gas-phase dissociative ionization e⁻ + InH2(NEt2) → InH(NEt2)⁺ + H + 2 e⁻ by PBE0-D3(BJ)//ωB97X-D3(BJ) (remark: not checked against measurements) => thermochemical threshold energy at 0 K 8.88 eV
gaseous AlMeCl2(thf), thf: tetrahydrofuran by PBE0-D3(BJ) => Al-C distance (centre to ligand) 1.941 Å, shortest Al-Cl distance (centre to ligand) 2.130 Å, longest Al-Cl distance (centre to ligand) 2.146 Å, Al-O distance (centre to ligand) 1.919 Å, intrinsic atomic orbital charge on the central Al 1.03 e, Bader charge on the central Al 2.41 e
gaseous TeMe(SH), name: methyl(sulfanyl)tellurium by binary-encounter-Bethe (BEB) theory on Hartree-Fock orbitals with an ωB97M-V threshold (remark: not checked against measurements) => peak total electron-impact ionization cross section 12.3 Å², electron energy at the peak of the ionization cross section 59 eV
Si0.5Ge0.5(100)-(2×1), with one H on each dimer atom, etch step (*Ge)2(*GeH)SiF + HF(g) → (*Ge)2SiF2 + *GeH2 (HF breaking the Si-Ge dimer bond), starting geometry around one Si atom: Si-F bond of 1.61 Å, Si-Ge bonds of 2.38, 2.39 and 2.45 Å, in a cell of 1.22 nm² by r2SCAN+rVV10 (remark: one random arrangement of the alloy) => length of the new Si-F bond in the product 1.60 Å, length of the new Ge-H bond in the product 1.52 Å
monoclinic HfO2(001) after amination to coverages of 3.8 nm⁻² bridging NH2 and 3.8 nm⁻² bridging OH, aniline adsorbed, 1.06 nm² supercell, gas pressure 10 Pa by transition-state theory on optB88-vdW//r2SCAN+rVV10 (remark: not checked against measurements; the slab has a lower form) => log10 of the equilibrium fractional coverage by the intact molecule, ignoring reactions (250 °C) -5.1
C1 Ta2 in P-3m1, vacancy-mediated silicon diffusion, occupying the Ta lattice site, associated with a missing Ta atom by r²SCAN (remark: this method missed its lab check) => activation energy of diffusion at a fixed vacancy concentration 2.58 eV
calcium-doped Hf0.5Zr0.5O2 in the polar Pca2_1 phase, Ca on 3.12% of cation sites with compensating V_O on 1.56% of O sites, Zr16Hf15CaO63 SQS supercell, one configuration, matched to the polar phase's (001) plane at +2% biaxial strain, own lowest-energy orientation by HSE06 on r2SCAN+rVV10 geometries (remark: not checked against measurements) => highest filled level relative to the polar Pca21 film's (aligned at the anions) -0.02 eV, lowest empty level relative to the polar Pca21 film's (aligned at the anions) 0.06 eV
4H-SiC, phosphorus–phosphorus complex (P_{C}–P_{Si}), 4H polytype, charge 0, on the C site with 4 Si at 1.88 to 1.90 Å and the Si site with 4 C at 1.88 to 1.89 Å, atom: P with 3 Si at 2.14 to 2.15 Å and 1 P at 2.40 Å, part of the defect by HSE06 ΔSCF on r2SCAN geometries (remark: such values missed their lab check, which had only other elements) => core-level P 2p binding-energy shift (relative to P on Si's site at charge +1) -4.18 eV
AlHCl2 adsorbed on the Ru (0001) facet by rev-vdW-DF2 => shortest bond from adsorbate Al to surface Ru 2.53 Å, shortest bond from adsorbate Cl to surface Ru 2.48 Å, shortest bond from adsorbate H to surface Ru 1.69 Å, longest Al-Cl bond length within the adsorbate 2.28 Å, Al-H bond length within the adsorbate 1.90 Å
NH3 adsorbed on diamond(100)-(2×1), with one H on each dimer atom, coverage 0.99 per nm², intact by CCSD(T)-corrected RPA+rSE//r2SCAN+rVV10 (remark: not checked against measurements) => adsorption energy (negative if bound) -0.12 eV
an O vacancy with added N near the interface of amorphous Al2O3 on amorphous In3GaZn2O8, 6.7 Å into the amorphous In3GaZn2O8 from interface 2 by HSE (remark: one site in one model; a metastable level; the glass itself may hold the carrier; includes a wider rearrangement of the stack; an unsure charge correction; this method missed its lab check) => transition level above valence band of amorphous In3GaZn2O8 (+4/+3) 1.93 eV
gaseous NbCl⁺, quartet, cation of: niobium monochloride by ωB97X-D3(BJ) => Nb-Cl distance 2.184 Å
unsupported 6-cation-layer Hf0.5Zr0.5O2 (100) slab cleaved from the centrosymmetric orthorhombic Pbcn phase, orientation given in the axes of a 4.9 × 5.7 × 5.2 Å cell, Hf planes alternating with Zr planes, 2 H2O per surface, in-plane cell area 30 Å² by r2SCAN on r2SCAN+rVV10 geometries (remark: the same calculation in r2SCAN+rVV10 missed its lab check) => surface energy (mean of both faces, relative to the crystal and free H2O at 0 K) -0.07 J/m2, energy change from the bare film (per H2O taken up, negative if favorable) -1.947 eV
an interstitial O2 molecule in amorphous InGaZnO4 of low density (5.24 g/cm³), charge 0, as a triplet O2 molecule, with O bonded to no metal, and O bonded to no metal by r²SCAN (remark: a learned potential made the glass) => O-O bond length 1.208 Å, highest harmonic wavenumber of the defect's atoms, with the host held 1584 cm-1, mean Bader charge of that O -0.02 e
the gas-phase dissociative electron attachment e⁻ + OsCl3 → OsCl2 + Cl⁻ by PBE0-D3(BJ)//ωB97X-D3(BJ) (remark: not checked against measurements) => thermochemical threshold energy at 0 K -0.27 eV
gas-phase dissociation LaCl3(NHMe2)⁺ (in loosely held pieces) → LaCl3⁺ + HNMe2 by ωB97M-V//ωB97X-D3(BJ) (remark: not checked against measurements) => dissociation energy at 0 K 2.71 eV